We ran MACE-MPA-0 (machine-learned potential) on Ag1 Ir7 (Fm-3m) and found that its energy of formation is 0.2 eV per atom. When C24H15F6O8PSe8 (P-1) is calculated with rVV10, the energy of formation is -0.4 eV per atom. We ran r²SCAN+D3(BJ) on C16H28AgN2O2 (C2/c) and found that its energy of formation is -0.2 eV per atom. We ran PET-OMat-S (machine-learned potential) on Al4 Ca1 Cu1 Ge2 (R-3m) and found that its energy of formation is -0.3 eV per atom. When Bi1 Cu2 (P63/mmc) is calculated with DFT-HSE06 (remark: doubtful: it includes the strain energy of another functional's geometry), the energy of formation is 0.2 eV per atom. We ran rMS-RPBEl on Sr2HfFeO6 (Fm-3m) and found that its energy of formation is -2.5 eV per atom. We ran MACE-MPA-0 (machine-learned potential) on Bi2Ge2S7 (C2/m) and found that its energy of formation is -0.2 eV per atom. We ran RPA@r²SCAN on Hg1 Pb1 Se2 (P-3m1) and found that its energy of formation is -0.3 eV per atom.